First-principles data

When the gas-phase dissociation TiF4(AsH3) → TiF3(AsH3) + F is calculated with r²SCAN-D4//ωB97X-D3(BJ) (remark: not checked against measurements), the bond dissociation energy at 0 K is 5.94 eV.
When the gas-phase dissociation VMe → V + CH3 is calculated with r²SCAN-D4//ωB97X-D3(BJ) (remark: not checked against measurements; a ground state's spin is unsure), the bond dissociation energy at 0 K is 2.73 eV.
When the gas-phase dissociation TeH(NMe2) → TeH + NMe2 is calculated with CCSD(T)//ωB97X-D3(BJ) (remark: not checked against measurements), the bond dissociation energy at 0 K is 1.70 eV.
We ran PBE0-D3(BJ)//ωB97X-D3(BJ) on the gas-phase dissociation Ga(CH2Ph)Cl2 → Ga(CH2Ph)Cl + Cl (remark: not checked against measurements) and found that its bond dissociation energy at 0 K is 4.21 eV.
When the gas-phase dissociation B(vinyl)2 → B(vinyl) + C2H3 is calculated with B2GP-PLYP-D3(BJ)//ωB97X-D3(BJ) (remark: not checked against measurements; spin-contaminated), the bond dissociation energy at 0 K is 4.08 eV.
When the gas-phase dissociation GeCpMe3 → GeMe3 + Cp is calculated with B2GP-PLYP-D3(BJ)//ωB97X-D3(BJ) (remark: not checked against measurements), the bond dissociation energy at 0 K is 2.88 eV.
When the gas-phase dissociation Al(Me-amd) → Al + Me-amd (Me-amd: N,N'-dimethylacetamidinato) is calculated with PBE0-D3(BJ)//ωB97X-D3(BJ) (remark: not checked against measurements), the bond dissociation energy at 0 K is 4.23 eV.
We ran PBE0-D3(BJ)//ωB97X-D3(BJ) on the gas-phase dissociation CuCl(PH3) → CuCl + PH3 (remark: not checked against measurements) and found that its bond dissociation energy at 0 K is 1.77 eV.
We ran B2GP-PLYP-D3(BJ)//ωB97X-D3(BJ) on the gas-phase dissociation Ru(C4H6)(CO)3 → Ru(C4H6)(CO)2 + CO (ligand: butadiene) (remark: not checked against measurements) and found that its bond dissociation energy at 0 K is 1.84 eV.
We ran ωB97M-V//ωB97X-D3(BJ) on the gas-phase dissociation InMeBr → InBr + CH3 (remark: not checked against measurements) and found that its bond dissociation energy at 0 K is 0.64 eV.
We ran B2GP-PLYP-D3(BJ)//ωB97X-D3(BJ) on the gas-phase dissociation i-C3F7OCH3 → CH3OC(CF3)2 + F (parent molecule: heptafluoroisopropyl methyl ether) (remark: not checked against measurements) and found that its bond dissociation energy at 0 K is 4.63 eV.
When the gas-phase dissociation Nb(NH2)4 → Nb(NH2)3 + NH2 is calculated with r²SCAN-D4//ωB97X-D3(BJ) (remark: not checked against measurements), the bond dissociation energy at 0 K is 3.81 eV.
We ran ωB97M-V//ωB97X-D3(BJ) on the gas-phase dissociation Y(MeCp)2 → Y(MeCp) + MeCp (remark: not checked against measurements; a ground state's spin is unsure) and found that its bond dissociation energy at 0 K is 4.03 eV.
When the B(OH₂) + F channel of gas-phase BF(OH₂) dissociation is calculated with B2GP-PLYP-D3(BJ)//ωB97X-D3(BJ) (remark: not checked against measurements; the neutral has a lower form), the bond dissociation energy at 0 K is 7.58 eV.
We ran B2GP-PLYP-D3(BJ)//ωB97X-D3(BJ) on the gas-phase dissociation MnBr → Mn + Br (remark: not checked against measurements; includes a large, rough spin-orbit shift) and found that its bond dissociation energy at 0 K is 2.85 eV.
When the RuH(PF₃)₃ + H channel of gas-phase RuH₂(PF₃)₃ dissociation is calculated with r²SCAN-D4//ωB97X-D3(BJ) (remark: not checked against measurements), the bond dissociation energy at 0 K is 3.02 eV.
When the WCl₄(AsH₃) + O channel of gas-phase WOCl₄(AsH₃) dissociation is calculated with r²SCAN-D4//ωB97X-D3(BJ) (remark: not checked against measurements), the bond dissociation energy at 0 K is 6.09 eV.
When the SnH₂(OH) + H channel of gas-phase SnH₃(OH) dissociation is calculated with PBE0-D3(BJ)//ωB97X-D3(BJ) (remark: not checked against measurements), the bond dissociation energy at 0 K is 3.02 eV.
We ran r²SCAN-D4//ωB97X-D3(BJ) on the gas-phase dissociation SiMe2(NMe2) → SiMe(NMe2) + CH3 (remark: not checked against measurements) and found that its bond dissociation energy at 0 K is 2.11 eV.
When the HfCl₂ + Cl channel of gas-phase HfCl₃ dissociation is calculated with B2GP-PLYP-D3(BJ)//ωB97X-D3(BJ) (remark: not checked against measurements; spin-contaminated), the bond dissociation energy at 0 K is 5.21 eV.
When the gas-phase dissociation AlH2(hmds) → AlH2 + hmds (hmds: bis(trimethylsilyl)amido) is calculated with B2GP-PLYP-D3(BJ)//ωB97X-D3(BJ) (remark: not checked against measurements), the bond dissociation energy at 0 K is 4.86 eV.
We ran r²SCAN-D4//ωB97X-D3(BJ) on the loss of CF₃ from CF₃CHFCF₃ to give CF₃CHF in the gas phase (parent molecule: 1,1,1,2,3,3,3-heptafluoropropane) (remark: not checked against measurements) and found that its bond dissociation energy at 0 K is 3.60 eV.
We ran ωB97M-V//ωB97X-D3(BJ) on the gas-phase dissociation (SiMeCl2)2 → CH3SiCl2SiCl2 + CH3 (parent molecule: 1,1,2,2-tetrachloro-1,2-dimethyldisilane) (remark: not checked against measurements) and found that its bond dissociation energy at 0 K is 3.88 eV.
We ran ωB97M-V//ωB97X-D3(BJ) on the RuH₂ + Cl channel of gas-phase RuH₂Cl dissociation (remark: not checked against measurements; a species has a lower, rearranged form) and found that its bond dissociation energy at 0 K is 3.40 eV.
We ran B2GP-PLYP-D3(BJ)//ωB97X-D3(BJ) on the gas-phase dissociation Ta(NtBu)F3 → Ta(NtBu)F2 + F (remark: not checked against measurements) and found that its bond dissociation energy at 0 K is 6.50 eV.
When the gas-phase dissociation Cr(acac)3 → Cr(acac)2 + acac (acac: acetylacetonato) is calculated with ωB97M-V//ωB97X-D3(BJ) (remark: not checked against measurements), the bond dissociation energy at 0 K is 3.26 eV.
When the gas-phase dissociation BMe(OH2) → B(OH2) + CH3 is calculated with PBE0-D3(BJ)//ωB97X-D3(BJ) (remark: not checked against measurements), the bond dissociation energy at 0 K is 3.79 eV.
When the gas-phase dissociation SbH2(OiPr) → SbH2 + OiPr is calculated with r²SCAN-D4//ωB97X-D3(BJ) (remark: not checked against measurements), the bond dissociation energy at 0 K is 2.56 eV.
When the gas-phase dissociation GaMe2(StBu) → GaMe(StBu) + CH3 is calculated with B2GP-PLYP-D3(BJ)//ωB97X-D3(BJ) (remark: not checked against measurements), the bond dissociation energy at 0 K is 3.08 eV.
We ran ωB97M-V//ωB97X-D3(BJ) on the gas-phase dissociation MoOCl(NMe2) → MoO(NMe2) + Cl (remark: not checked against measurements; a ground state's spin is unsure) and found that its bond dissociation energy at 0 K is 4.48 eV.
When the gas-phase dissociation CF2ClI → CF2I + Cl is calculated with B2GP-PLYP-D3(BJ)//ωB97X-D3(BJ) (remark: not checked against measurements), the bond dissociation energy at 0 K is 3.27 eV.
When the gas-phase dissociation GeEtCl2 → GeCl2 + C2H5 is calculated with ωB97M-V//ωB97X-D3(BJ) (remark: not checked against measurements), the bond dissociation energy at 0 K is 1.11 eV.